- Ti₃Mo₅ (Cmmm, #65): PBEsol mean atomic volume 15.3 A^3/atom
- PbCd₃S₄ (Pm, #6): r²SCAN mean atomic volume 27.2 A^3/atom
- Y₅SeP₄ (R3̄m, #166): PBEsol mean atomic volume 22.2 A^3/atom
- ordered Ba₀.₂₅Ca₀.₇₅S (Cmmm, #65): PBEsol mean atomic volume 24.9 A^3/atom